formula; symmetry; case; functional; remark; result
Zn2Sn2BiAsSb2; No. 1; -; HSE06; doubtful; computed smallest direct gap 0.239 eV
strontium hafnium selenide (SrHfSe3); No. 38; fixed BaHfSe3 cell; SCAN0; -; "computed smallest direct gap 2.424 eV; median energy of the optical transitions 5.149 eV"
anticotunnite lithium oxide; -; -1.5% [001] uniaxial strain; r²SCAN0; -; computed smallest direct gap 9.076 eV
Sn7S2Se2Te3; C2/m; on the lattice of Pb7S2Se2Te3; HSE06; -; computed smallest direct gap 0.258 eV
SrLa2Nb2O9; No. 139; -; HSE06; -; computed smallest direct gap 3.261 eV
C8H8ClNO6; No. 2; under 6 GPa pressure; r²SCAN+D3(BJ); -; computed smallest direct gap 2.873 eV
CS2; P42/mnm; at 1.5 GPa; HSE06+D3(BJ); -; computed smallest direct gap 3.441 eV
indium vanadate-V; -; +2.4% biaxial strain in (001), no Poisson relaxation; GLLB-SC; -; computed smallest direct gap 3.020 eV